crystal  symmetry  functional  polycrystalline shear wave velocity [km s⁻¹]  elastic Debye temperature θD [K]
MoRhNi  P63/mmc, hexagonal  DFT-PBEsol  2.003  286.9
CuAgCdSnS4  I-4, tetragonal  DFT-PBEsol  2.017  240.9
Ag3Au5  Amm2  PET-OMAD-S (machine-learned potential)  1.432  188.0
MgCu2GeTeSe3  Cm, monoclinic  PET-OMAD-S (machine-learned potential)  1.980  230.9
Ca5Se4Te  Immm  DFT-PBEsol  2.828  313.0
NbVCN  P-6m2, hexagonal  DFT-PBEsol  5.229  802.0
K2ThSnSe2S2  P2/m  PET-MAD-S 1.6+D3(BJ) (machine-learned potential)  2.261  242.1
Cd2Mg3ZnTe6  P1, triclinic  SevenNet-0 (machine-learned potential)  1.577  162.8
Ag2GeTe2S  Cmc21, orthorhombic  DFT-PBEsol  1.521  170.4
Ag3PdNi  P2/m, monoclinic  EAM (force field)  1.937  260.3
ordered ZnS0.6Te0.4  Imm2, orthorhombic  DFT-PBEsol  2.430  286.8
K6B2Sb2AsP  P1  SevenNet-l3i5 (machine-learned potential)  1.326  137.5
Cu2CdSiSe2Te2  C2, monoclinic  DFT-PBEsol  2.045  235.1
EuLaZn3In  P3m1  DFT-PBEsol  1.811  210.7
Mg3ZrTi2N6  C2/m, monoclinic  PET-OMAD-S (machine-learned potential)  5.488  831.4
ordered Cs0.5Rb0.5GaS2  C2, monoclinic  DFT-PBEsol  1.485  160.2
HfZr3O8  P1  MACE-MPA-0 (machine-learned potential)  3.499  506.8
PbCd5Te2S4  P1, triclinic  PET-OMAD-S (machine-learned potential)  1.345  147.6
Ba4Zn5Bi  C2/m  DFT-r2SCAN  1.469  155.0
B3N2P  Imm2, orthorhombic  AM05  8.728  1449
LaLuPt2  Amm2, orthorhombic  DFT-PBEsol  1.583  188.5
Mg2Sb2O7  C2/m  HSEsol  2.971  417.1
TaMoRuPt  Pmmm, orthorhombic  DFT-PBEsol  2.970  399.2
ordered YHf0.75Zr0.25Sb  C2/m, monoclinic  SevenNet-0 (machine-learned potential)  1.768  202.1